First-principles data

RPBE//r2SCAN+rVV10 run on α-cristobalite SiO₂(101) with 4.9 Q3 silanols (single Si-OH) per nm², reaction O-Hf(NEtMe)3* + MeNH2 → O-Hf(NHMe)(NEtMe)2* + HNEtMe (co-reactant's ligand exchange; following O-H* + Hf(NEtMe)4 → O-Hf(NEtMe)3* + HNEtMe; the grafted Hf is bonded to one O and one OH of the surface), in-plane supercell area 1.63 nm² (remark: not checked against measurements) finished: reactant adsorption energy (negative if bound) = -0.31 eV, ΔE_rxn from the separated reactants to the separated products, at the most favourable site found = -0.43 eV
r2SCAN run on indium zinc oxide (amorphous, 1 In per 3 Zn), O atom (bonded to 2 In and 2 Zn; 3.73 Å from the defect) at interstitial H (charge +1; as a hydroxyl; nearest metals Zn at 2.4 Å, Zn at 2.4 Å, Zn at 2.4 Å, In at 2.5 Å and In at 2.7 Å) (remark: not checked against measurements; a learned potential made the glass; without the cell's charged background, about 0.2 eV higher per unit of positive charge; with the core hole its sign may differ) finished: initial-state contribution to the O 1s binding energy shift from the average over O atoms in the defect-free film = -0.14 eV, initial-state chemical shift of the O 1s XPS binding energy from the same atom's defect-free value = 0.08 eV
ωB97M(2)//PBE0-D3(BJ) run on gas-phase reaction ZnH(NEtMe) → ZnH + NEtMe (remark: not checked against measurements) finished: DH_298 (bond dissociation enthalpy) = 306.5 kJ/mol
RPBE//rev-vdW-DF2 run on reaction BC* → B* + C* on Si-terminated tetragonal MoSi2(112) (remark: not checked against measurements; the surface itself rearranges; an adsorbed atom has sunk below the surface) finished: reaction energy at infinite separation of the adsorbed species = 0.88 eV
r2SCAN+rVV10 run on bare (111) face of copper, RuO4 adsorbed on a full inhibitor layer of 1,3-dimethylimidazol-2-ylidene (bound by IMe → C5H7N2* + ½ H2; 3.4 per nm²), in-plane cell area 1.48 nm² (remark: the inhibitors move aside, over an unknown barrier) finished: shortest oxygen–copper distance, from the molecule to the surface = 1.95 Å, height of the precursor's Ru relative to the undisturbed layer's topmost non-H atom = -1.9 Å, Bader net charge of the adsorbate = -2.22 e
r2SCAN run on amorphous InGaZnO4 of low density (4.75 g/cm³), O atom (bonded to 2 In and 1 Ga; 3.03 Å from the defect) at an O vacancy (charge +2; the missing O was bonded to 2 In and 1 Ga; nearest metals In at 1.9 Å, In at 2.5 Å, Ga at 2.7 Å, Ga at 3.4 Å and In at 3.8 Å) (remark: not checked against measurements; a learned potential made the glass; without the cell's charged background, about 0.2 eV higher per unit of positive charge; with the core hole its sign may differ) finished: initial-state contribution to the O 1s binding energy shift from the average over O atoms in the defect-free film = 0.30 eV, initial-state chemical shift of the O 1s XPS binding energy from the same atom's defect-free value = 0.32 eV
r2SCAN run on amorphous In-Ga-Zn oxide (In:Ga:Zn = 5:1:3), O atom (bonded to 2 In and 2 Zn; 2.58 Å from the defect) at interstitial H (charge -1; as H on metal; nearest metals Zn at 1.6 Å, Zn at 1.7 Å, Zn at 2.9 Å, In at 2.9 Å and Ga at 3.0 Å) (remark: not checked against measurements; a learned potential made the glass; usually not the lowest form at this charge; without the cell's charged background, about 0.2 eV higher per unit of positive charge; with the core hole its sign may differ) finished: initial-state contribution to the O 1s binding energy shift from the average over O atoms in the defect-free film = 0.18 eV, initial-state chemical shift of the O 1s XPS binding energy from the same atom's defect-free value = 0.07 eV
rev-vdW-DF2 run on H adatom on Mo(110) precovered with 1.1 C₆H₆ per nm², slab cell with a surface area of 1.75 nm² (remark: this method missed its lab check on clean surfaces) finished: ΔEf (vs. H₂(g)) = -0.73 eV
HSE06 run on Hf_W-V_Se defect pair in a free-standing 2H-WSe₂ monolayer (remark: a lower bound, as the guest's own compounds aren't counted; not checked against measurements) finished: neutral defect formation energy under W-rich conditions, with μ_Hf referenced to hcp Hf = 0.98 eV, neutral defect formation energy under Se-rich conditions, with μ_Hf referenced to hcp Hf = 0.01 eV
HSE06 run on missing O atom near the interface of amorphous Al₂O₃ with amorphous InGa₃Zn₂O₈, site in the amorphous InGa₃Zn₂O₈ film, 1.1 Å off interface 1, bonds to 2 gallium and 1 indium (remark: one site in one model; shallow levels aren't counted; a lower structure may be missing) finished: stable defect charge from VBM to CBM of amorphous InGa₃Zn₂O₈ = 2 e
PBE0-D4//rev-vdW-DF2 run on solid Ir(cod)(C5H6B) (C5H6B has SMILES B1C=CC=C[CH-]1), hypothetical P21/c molecular crystal with the packing of its Rh counterpart, primitive cell with Z = 4, disorder represented by an ordered model (remark: the same calculation in rev-vdW-DF2 missed its lab check on differences between like compounds) finished: sublimation energy at 0 K without ZPE = 90.3 kJ/mol, approximate solid-to-gas enthalpy change at 298 K (static energy change − 2RT) = 85.3 kJ/mol, dispersion component (D4) of the static energy of sublimation = 106.5 kJ/mol
r2SCAN ΔSCF on r2SCAN+rVV10 geometries run on amorphous Al₂O₃ with 7.2 F atoms/nm², surface Al atom (bonded to 4 O and F; 6.3 Å below the adsorbate-free surface's top heavy atom) beside reacted AlMe3 (split into C2H6Al (on F) and CH3 (on Al)), surface coverage 0.90 nm⁻² (remark: its lab check passed, but had no case like this; one small patch, and a learned potential made the glass; the surface is metastable, as it has a lower form; its calibration, in a metal, may not carry over; other products may be lower) finished: Al 2p3/2 core ionization energy (relative to the vacuum level of the surface with no adsorbate, calibrated using one experimental peak) = 80.75 eV
CCSD(T)//ωB97X-D3(BJ) run on the gas-phase dissociation SnCl2(NH2)2 → SnCl2(NH2) + NH2 (remark: not checked against measurements) finished: bond dissociation energy at 0 K = 3.12 eV
optB88-vdW//r2SCAN+rVV10 run on bare TiN(100), MoO2Cl2 adsorbed on a full inhibitor layer of CF3COOH (bound by CF3COOH → C2O2F3* + ½ H2; 5.6 per nm²), 1.78 nm² cell (remark: not checked against measurements) finished: ΔE_ads for the molecularly adsorbed state (negative = stable) = -0.35 eV
HSE06 (relaxed in HSE06) run on O₂ interstitial in amorphous In₂O₃, at a site beside a void where it rests at charge 0 as a triplet O2 molecule, with O bonded to In at 2.62 Å, In at 2.64 Å, and O bonded to no metal (remark: a learned potential made the glass; not checked against measurements, and a related check on crystals missed; one site in one model) finished: Ec − ε(0/2-) = 0.24 eV, Ec − ε(0/-) = 0.44 eV, Ec − ε(-/2-) = 0.03 eV
ωB97X-D3(BJ) run on gaseous SiH(NMe2)3⁺, doublet, cation of: tris(dimethylamino)silane (3DMAS) finished: largest ∠N–Si–N = 111 degrees
r2SCAN+rVV10 run on hexafluoroacetylacetone (enol) adsorbed on bare NiAl(110), molecularly adsorbed at 1.08 per nm² finished: total Bader charge summed over the adsorbate atoms, net of nuclear charge = -1.69 e, change in surface work function due to the adsorbate = 0.19 eV
RPBE//rev-vdW-DF2 run on atomic bromine overlayer on the silicon-terminated (021) face of C49-TiSi₂ (unit cell with a < c < b), slab cell with a surface area of 1.36 nm² (remark: not checked against measurements; at best metastable in rev-vdW-DF2; may be far too high, as forms that rebuild the surface were set aside) finished: average formation energy per adsorbate at a coverage of 11.1 nm⁻², relative to gas-phase Br₂ = -0.76 eV
rev-vdW-DF2 run on Al(acac)I* + I* formation from Al(acac)I2* at the Al/Rh-terminated (110) facet of RhAl, acac: acetylacetonate (remark: this method missed its lab check; the barrier may be too low, as DFT didn't follow the whole path) finished: apparent activation energy relative to the gas-phase reactant = -2.95 eV
harmonic transition-state theory on RPBE//rev-vdW-DF2 run on reaction Ti(CH3)2Cp2* + H* → Ti(CH3)2(Cp)* + CpH* on Al-terminated Al3Ti(110) (remark: only an estimate, as no saddle converged) finished: log10 of the site-normalized forward rate constant in s⁻¹ at unit coverages, 200 °C = -9.4, log10 of the site-normalized forward rate constant in s⁻¹ at unit coverages, 300 °C = -5.4, log10 of the site-normalized forward rate constant in s⁻¹ at unit coverages, 400 °C = -2.6, log10 of the site-normalized backward rate constant in s⁻¹ at unit coverages, 300 °C = -3.3
HSE06 run on cation-deficient wurtzite Al₀.₇₅Sc₀.₂₅N with 6.25% of cation sites vacant to compensate Si on 18.8% of cation sites, no applied stress, one SQS realization with cell contents Al₂₄Sc₁₂Si₉N₄₈ (remark: not checked against measurements) finished: a lattice parameter = 3.227 Å, lattice constant c = 4.844 Å
LAK + Boltzmann transport with a constant mean free path run on In₂Au₃ (space group No. 164), DFT-r2SCAN optimised crystal structure (remark: not checked against measurements; the lattice has imaginary phonons at 295 K in one or more functionals) finished: transverse ordinary magnetoresistance Δρ/ρ0 (three-axis mean, B × mean free path = 100 T·nm) = 1.6 %, transverse ordinary magnetoresistance Δρ/ρ0 (three-axis mean, B × mean free path = 1000 T·nm) = 47 %, ordinary (orbital) longitudinal magnetoresistance averaged over three axes at a field–mean-free-path product of 100 T nm = 0.84 %, ordinary (orbital) longitudinal magnetoresistance averaged over three axes at a field–mean-free-path product of 1000 T nm = 19 %
r2SCAN+rVV10 run on freestanding (100)-oriented HfO₂ thin film 6 cation layers thick, cut from the ferroelectric orthorhombic Pca2_1 phase, polar axis along c, each face with 2 extra O in peroxide form per 25 Å² surface cell (remark: not checked against measurements) finished: γ_surf (mean of both faces, relative to the crystal and free O2 at 0 K) = 2.38 J m-2, formation energy relative to monoclinic P21/c bulk and gas-phase O₂ at 0 K = 669.0 meV per cation, parent-crystal ΔE vs. bulk monoclinic (P21/c) = 44.8 meV per cation, ΔE_rxn for bare film + O₂ → surface peroxide, per O added (negative if exothermic) = 0.306 eV, absolute vacuum-level difference between the two surfaces = 0.00 eV, ionization potential change ΔI compared with the bare slab (bulk valence band top to vacuum level, both faces averaged) = 1.09 eV
HSE06 (partly with r2SCAN force constants) + T-matrix and Boltzmann transport run on 4H-SiC (space group P63mc), B on C's site, 4H polytype, quasi-cubic (k) C site, neutral, 1 unpaired electron, averaged over directions (remark: the same calculation in r2SCAN missed its lab check; leaves out scattering by the defect's spin or reorientation; rough, as its electronic state depends on the k-points; the force constants are rough) finished: κph (T = 300 K, n_def = 1 × 10¹⁷ cm⁻³) = 469 W/mK, phonon heat conductivity for 1 × 10¹⁸ defects per cubic centimetre at 300 K = 450 W/mK, κL at 300 K with 1 × 10¹⁹ defects/cm³ = 353 W/mK, κL at 300 K with 1 × 10²⁰ defects/cm³ = 178 W/mK
r2SCAN+rVV10 run on organosilicate glass (SiCOH) with CH2 as a quarter of its bridges (modelled as Si32C16O48H32), reaction Si-O + H2 → Si-H + H-O of one molecule with one Si-O bond, at one 1.62 Å bond picked as typical, with the attacked Si bonded to 3 O and 1 C, and the leaving O to 2 Si at an angle of 138° to the bond, with the molecule beside it, before it reacts (remark: the glass is a bond-switching model) finished: Si–O distance (attacked atom to leaving atom) = 1.62 Å, interatomic distance from the attacked Si center to the attacking H of the reacting molecule = 3.78 Å, d(H_attacking–H_transferred) = 0.74 Å, distance between the leaving-group oxygen and the transferring hydrogen = 5.85 Å
r2SCAN+rVV10 run on freestanding (010)-oriented ZrO₂ thin film 2 cation layers thick, cut from the ferroelectric orthorhombic Pca2_1 phase, clean slab with relaxed in-plane lattice vectors, areas from the initial (as-cut) cell, polar axis along [001] (remark: not checked against measurements; the film left that phase as it relaxed, and what it became depends on the search) finished: ⟨q_Bader⟩ of cations in cation layer 1 (surface layer = 1, average of both faces) = 2.61 e
scalar-relativistic r2SCAN run on Mg–Y pair (neutral atoms, isolated), lowest state identified, negative values mean the yttrium end is negative finished: μ(R = 0.5 Å) = 4.04 D, μ(R = 0.6 Å) = 2.38 D, μ(R = 0.7 Å) = 3.67 D, μ(R = 0.8 Å) = 3.57 D, μ(R = 0.9 Å) = 3.31 D, μ(R = 1 Å) = 4.14 D
r2SCAN run on amorphous multicomponent oxide with In, Ga and Zn cations in a mole ratio of 10:1:1, O atom (bonded to 4 In at 2.12 to 2.37 Å), melt-quench model no. 1, without defects (remark: such values missed their lab check; a learned potential made the glass) finished: ¹⁷O NMR quadrupolar coupling parameter C_Q = 2.53 MHz, ηQ = 0.66
RPBE//rev-vdW-DF2 run on the reaction NbBr5* + SiH3* → NbBr4* + SiH3Br* on Si-terminated NbSi2(10-12) (remark: this method puts whole depositions too far uphill) finished: reaction energy at infinite separation of the adsorbed species = -0.36 eV
r2SCAN run on amorphous multicomponent oxide with In, Ga and Zn cations in a mole ratio of 1:3:2, Zn atom (bonded to 4 O at 1.94 to 2.17 Å), melt-quench model no. 2, without defects (remark: such values missed their lab check; a learned potential made the glass) finished: C_Q (e²qQ/h) of ⁶⁷Zn = 32.3 MHz, ηQ = 0.33
harmonic transition-state theory on optB88-vdW//rev-vdW-DF2 run on reaction Ir(acac)(CO)2* + O* → Ir(acac)(CO)* + CO2* on Ir(111) precovered with 5.0 O per nm², 1.61 nm² cell, acac: acetylacetonate (remark: the same calculation in rev-vdW-DF2 missed its lab check on clean surfaces' barriers; the barrier may be too high, as the path starts above the reactants' lowest state; the barrier may be too low, as DFT didn't follow the whole path; DFT didn't follow the whole path; may be too fast, as any rise to the separated fragments isn't counted) finished: log10 of the site-normalized forward rate constant in s⁻¹ at unit coverages, 200 °C = -7.1, log10 of the site-normalized forward rate constant in s⁻¹ at unit coverages, 300 °C = -3.9, log10 of the site-normalized forward rate constant in s⁻¹ at unit coverages, 400 °C = -1.6
dielectric-dependent range-separated hybrid r2SCAN run on substitutional In on the B site (In_B) in freestanding monolayer h-BN (remark: the electrons may not be bound; the conduction band edge is a weakly bound state; such values missed their lab check) finished: Ec − ε(-/2-) = 0.18 eV